crystal & symmetry & case & theory & remark & calculated E_gap [eV] \\
\hline
rhombohedral In₃Ga₄Sb₄As₃ & R3m & biaxially strained by +2.4% in the (0001) plane & hybrid DFT (HSE06) & - & 0.00 \\
Sn4TeS7 & P3m1 & +3% biaxial strain in the (0001) plane & HISS & - & 1.83 \\
rhombohedral ZrTeBrI & R3m & - & HISS & - & 1.36 \\
orthorhombic Ni₃Co₃Ga₂ & Pmmm & biaxially strained by +3.6% in the (001) plane & hybrid DFT (HSE06) & doubtful: it relaxed to a cell whose proportions differ from the given one's by over 8% & 0.00 \\
tetragonal MgZr₂Mo & P4/mmm & - & SOGGA11 & doubtful: it relaxed to a cell whose proportions differ from the given one's by over 8% & 0.00 \\
tetragonal Ba₂Cu₄Sn₃Bi & P-4m2 & biaxially strained by -1% in the (100) plane & hybrid DFT (HSE06) & - & 0.00 \\
orthorhombic HfSn₂SiO₈ & Pmmn & - & hybrid DFT (HSE06) & - & 3.72 \\
Pb6SnSSe6 & R3m & - & PBEsol0 & - & 0.88 \\